First-principles data

Crystal, Case, Method, Remark, Isotropic hyperfine constant a(⁷Li) [MHz], ⁷Li dipolar hyperfine coupling T (A∥ = a_iso + 2T) [MHz], e²qQ/h for ⁷Li [MHz], Spin-up minus spin-down electron count in the atom's Voronoi cell [electrons]
monoclinic Ga₂O₃, "Li-S pair (Li_Ga–S_O), charge -1, spin 1/2, on the Ga site with 4 O at a mean 1.84 Å and the O site with 3 Ga at a mean 1.91 Å, about Cs symmetry, nucleus: Li with 3 O at 1.82 to 1.83 Å and 1 S at 2.37 Å, part of the defect, 2.37 Å from the atom with the most spin", r²SCAN on HSE06 geometries, this charge is never the stable one, -3.42, 1.48, -0.38, 0.007